Simulation summary

Q: What does r2SCAN give for orthorhombic NbTlO$_4$ (Pnc2) (in the InNbO$_4$ lattice)?
A: The minimum optical phonon frequency ω$_{min}$ at the Γ point (imaginary modes negative) is 84.59 cm-1, the average ε$_∞$ is 5.628 and the long-wavelength refractive index n$_∞$ averaged over polarisation directions is 2.372.

Task: estimate the PET-OMat-S (machine-learned potential) result for Bi2 Ce1 Cu3 (P-3m1).
Answer: minimum optical phonon frequency ω$_{min}$ at the Γ point (imaginary modes negative) 28.80 cm-1

Task: estimate the PBEsol result for cubic InTa$_3$ (Pm$\bar{3}$n).
Answer: volume 18.2 Å^3/atom

Task: estimate the PBEsol result for tetragonal TlKH$_2$Br$_4$ (I422).
Answer: E$_f$ -0.91 eV/atom

Task: estimate the r2SCAN result for orthorhombic Ga$_3$InSb$_4$ (Pmm2).
Answer: a-axis length 4.410 angstrom, cell length b 8.835 angstrom, c lattice constant 6.228 angstrom, theoretical density 5.550 g cm⁻³ and mean nearest-neighbour (NN) spacing 2.677 angstrom

Q: What does r2SCAN give for hexagonal ScRbO$_2$ (P6$_3$/mmc) (-2% uniaxial strain parallel to [1$\bar{1}$00])?
A: The calculated smallest direct gap is 4.391 eV.

Q: What does PBEsol give for triclinic GaAsSSe$_3$ (P1)?
A: The theoretical density is 4.541 g cm⁻³, the mean nearest-neighbour (NN) spacing is 2.296 angstrom, the a-axis length is 5.531 angstrom, the cell length b is 5.607 angstrom, the c lattice constant is 6.194 angstrom and the ⟨d⟩ from the Ga site to its 4 NNs is 2.391 angstrom.

Q: What does PBEsol give for hexagonal NiAlP (P$\bar{6}$m2) (in the MgNiP lattice)?
A: The mean nearest-neighbour (NN) spacing is 2.375 angstrom and the ⟨d⟩ from the Al site to its 12 NNs is 2.813 angstrom.